First-principles data

Crystal  Symmetry  System  Method  net magnetic moment of the simulation cell (spin only) [μB]  Largest on-site spin moment [μB]
caesium hexafluorotitanate  Fm-3m, No. 225  point defect Sb_Ti, 1 of 4 replaced  r²SCAN  1  0.225